Simulation summary

compound & space group & case & theory & result \\
\hline
W$_{2}$MoReS$_{8}$ & No. 25 & - & PBE+D3(BJ) & lattice constant a 3.141 Å; lattice constant b 12.06 Å; lattice constant c 5.448 Å \\
IrRh$_{2}$Al$_{3}$ & No. 12 & $\mathrm{Ge_{Al}}$ (next to 2 Ir and 6 Rh), 1 out of 12 & LDA & lattice constant a 4.197 Å; lattice constant b 12.61 Å; lattice constant c 2.961 Å; mean distance from the doped site to its 8 nearest neighbours 2.550 Å; change in volume per atom 0.522 % \\